DFT results

B31 NiSi(0 0 1), 5.6 Å film
functional: DFT-PBE
density of states within about 0.2 eV of the Fermi energy: 0.658 states/eV per atom

In (I4/mmm), (100) surface, 3.8 Å film
functional: DFT (LDA)
remark: doubtful
density of states within about 0.2 eV of the Fermi energy: 0.501 states/eV per atom

TiPdZn2 (P4/mmm)
functional: DFT-PBE
density of states within about 0.2 eV of the Fermi energy: 0.804 states/eV per atom
mean Fermi speed: 3.410 10⁵ m/s

L12 Ni3Pt(1 1 1), 10.6 Å film
functional: DFT (LDA)
remark: doubtful
density of states within about 0.2 eV of the Fermi energy: 1.901 states/eV per atom

MnFeCo2 (P4mm), (110) surface, 5.1 Å film
functional: DFT (LDA)
density of states within about 0.2 eV of the Fermi energy: 1.604 states/eV per atom
spin polarization ratio near the Fermi energy: -24.03 %
maximum local spin moment: 3.608 μB

Ni3Al4 (C2/m), (001) surface, 9.1 Å film
functional: DFT-PBE
density of states within about 0.2 eV of the Fermi energy: 0.557 states/eV per atom

TiPtSTe3 (Pm), sheet, 2 layers
functional: PBE+D3(BJ)
density of states within about 0.2 eV of the Fermi energy: 0.237 states/eV per atom

Cd2LaCa, (110) thin film, about 11 Å thick, with Y for the outermost Ca
functional: DFT-r2SCAN
density of states within about 0.2 eV of the Fermi energy: 0.883 states/eV per atom

SnTiS4 (P2/m), atomically thin sheet, 1 layer
functional: DFT-PBE
density of states within about 0.2 eV of the Fermi energy: 0.132 states/eV per atom

hcp La(10-10) (P6_3/mmc), 6.3 Å film
functional: revPBE+D3(BJ)
density of states within about 0.2 eV of the Fermi energy: 1.847 states/eV per atom

2H-Ag
functional: PBE+SOC
density of states within about 0.2 eV of the Fermi energy: 0.289 states/eV per atom

MnP-type CrP (Pnma), (100) surface, 5.3 Å film
functional: optB88-vdW
remark: doubtful
density of states within about 0.2 eV of the Fermi energy: 1.062 states/eV per atom

Ti2CO(11-20) (R-3m), 9.0 Å film
functional: DFT-PBE
density of states within about 0.2 eV of the Fermi energy: 0.359 states/eV per atom

Al2CuMg(0 0 1) (Cmcm), 7.0 Å film
functional: DFT-PBE
density of states within about 0.2 eV of the Fermi energy: 0.398 states/eV per atom

TiN(1 1 0), 9.0 Å film
functional: DFT (LDA)
density of states within about 0.2 eV of the Fermi energy: 0.396 states/eV per atom

Sn2Au(1 1 1) (Fm-3m), 3.9 Å film
functional: r2SCAN+SOC
density of states within about 0.2 eV of the Fermi energy: 0.542 states/eV per atom